{"formula": "Ho3RuC4", "sg": "C2/m", "xc": "r²SCAN", "modulus of rigidity (G) [GPa]": 97, "elastic modulus (E) [GPa]": 244}
{"formula": "LuWO4", "sg": "P2/c, no. 13", "case": "temperature: 300", "xc": "Boltzmann equation in the hybrid HSE06", "average fractional linewidth Γ/ω at T = 300 K from the HSE06 phonon BTE [%]": 2.25, "relative coherence contribution to the lattice thermal conductivity at 300 K (BTE, HSE06) [%]": 5.37}
{"formula": "Ag4Ga", "sg": "I4/m", "xc": "OFR2", "density [g/cm3]": 10.03, "total DOS at the Fermi energy [per eV per atom]": 0.28}
{"formula": "RbCr3S5", "sg": "C2/m, no. 12", "xc": "r²SCAN", "density [g/cm3]": 3.78, "energy above the convex hull of competing phases [meV per atom]": -14, "atomization energy per atom [eV atom⁻¹]": 4.07}